With r2SCAN+rVV10, we obtain for tetrakis(dimethylamido)hafnium adsorbed on a full inhibitor layer of butanethiol (bound by BuSH → C4H9S* + ½ H2; 5.7 per nm²) on bare Ru(0001) surface (in-plane cell area 1.57 nm²) a shortest distance from the molecule's Hf to an inhibitor's H of 3.40 angstrom, a z-position of the precursor Hf relative to the top heavy atom of the undisturbed layer of 4.0 angstrom and a net QTAIM (Bader) charge of the adsorbed species of 0.01 e. With r2SCAN+rVV10, we obtain for HfCl4 adsorbed on a full inhibitor layer of butylamine (bound by BuNH2 → C4H10N* + ½ H2; 6.1 per nm²), less one molecule per cell, on bare Cu(111) surface (in-plane cell area 1.48 nm²) (remark: the adsorbed precursor has a lower state, perhaps behind a barrier) a shortest distance from the molecule's Hf to an inhibitor's H of 3.33 angstrom, a z-position of the precursor Hf relative to the top heavy atom of the undisturbed layer of 1.6 angstrom and a net QTAIM (Bader) charge of the adsorbed species of 0.00 e. Calculations on trichloro(cyclopentadienyl)hafnium adsorbed on a full inhibitor layer of butanethiol (bound by BuSH → C4H9* + S* + ½ H2; 2.7 per nm²) on bare W(110) surface (in-plane cell area 1.48 nm²) with r2SCAN+rVV10 yield a shortest distance from the molecule's Hf to an inhibitor's H of 3.25 angstrom, a z-position of the precursor Hf relative to the top heavy atom of the undisturbed layer of 1.8 angstrom and a net QTAIM (Bader) charge of the adsorbed species of -0.01 e. With r2SCAN+rVV10, we obtain for HfCl4 adsorbed on a full inhibitor layer of butylphosphonic acid (bound by BuPO3H2 + OH* → PC4H10O3* + H2O; 4.7 per nm²) on amorphous Ta2O5 with 4.7×10¹⁴ OH/cm² (in-plane cell area 1.27 nm²) (remark: one patch of a glass that a learned potential made; the slab has a lower form) a shortest distance from the molecule's Hf to an inhibitor's H of 3.04 angstrom, a z-position of the precursor Hf relative to the top heavy atom of the undisturbed layer of 0.9 angstrom and a net QTAIM (Bader) charge of the adsorbed species of 0.01 e. Calculations on tetrakis(dimethylamido)hafnium adsorbed on a full inhibitor layer of bis(dimethylamino)dimethylsilane (bound by SiMe2(NMe2)2 → SiC4H12N* + C2H6N*; 1.1 per nm²) on bare (100) face of TiN (in-plane cell area 1.78 nm²) with r2SCAN+rVV10 yield a shortest distance from the molecule's Hf to an inhibitor's H of 2.95 angstrom, a z-position of the precursor Hf relative to the top heavy atom of the undisturbed layer of 3.0 angstrom and a net QTAIM (Bader) charge of the adsorbed species of 0.00 e. Calculations on tetrakis(dimethylamido)hafnium adsorbed on a full inhibitor layer of 3-hexyne (bound by hexyne + H* → C6H11*; 2.5 per nm²), less one molecule per cell, on amorphous HfO2 with 6.7 OH per nm² (1.19 nm² cell) with r2SCAN+rVV10 (remark: one patch of a glass that a learned potential made) yield a shortest distance from the molecule's Hf to an inhibitor's H of 3.10 angstrom, a z-position of the precursor Hf relative to the top heavy atom of the undisturbed layer of -0.2 angstrom and a net QTAIM (Bader) charge of the adsorbed species of 0.02 e. With r2SCAN+rVV10, we obtain for HfCl4 adsorbed on a full inhibitor layer of ethanol (bound by EtOH → C2H5O* + ½ H2; 5.9 per nm²), less one molecule per cell, on bare Mo(110) surface (in-plane cell area 1.54 nm²) (remark: it binds more strongly between the inhibitors; its electronic state is in doubt; the reference layer relaxed to a lower form) a shortest distance from the molecule's Hf to an inhibitor's H of 2.88 angstrom, a z-position of the precursor Hf relative to the top heavy atom of the undisturbed layer of 3.1 angstrom and a net QTAIM (Bader) charge of the adsorbed species of -0.11 e. With r2SCAN+rVV10, we obtain for (cyclopentadienyl)tris(dimethylamido)hafnium adsorbed on a full inhibitor layer of pivalic acid (bound by tBuCOOH + NH2* → C5H9O2* + NH3; 3.4 per nm²) on a-Si3N4 slab terminated by NH2 (4.3 nm⁻²) and NH (4.3 nm⁻²) (in-plane cell area 1.16 nm²) (remark: one patch of a glass that a learned potential made; the slab has a lower form) a shortest distance from the molecule's Hf to an inhibitor's H of 3.39 angstrom, a z-position of the precursor Hf relative to the top heavy atom of the undisturbed layer of 2.8 angstrom and a net QTAIM (Bader) charge of the adsorbed species of 0.01 e.